formula; symmetry; system; functional; result
trigonal NbW2MoSe8; #156; -; DFT (LDA); average DOS within approximately ±0.4 eV of the Fermi level 0.217 states/eV per atom
In3AlN4; Pc; +1% biaxial strain in the (001) plane; DFT (r2SCAN); calculated bandgap energy 0.71 eV
BiSbSe3; Pnma; -; PET-OMat-S+D3(BJ) (machine-learned potential); formation energy per atom -0.33 eV/atom
Fe2CoPt5Ni2; P4mm; +0.5% biaxial strain in the (100) plane; EAM (force field); "strain energy per atom 0.553 meV atom⁻¹; mean in-plane stress (negative in compression) 1.383 GPa"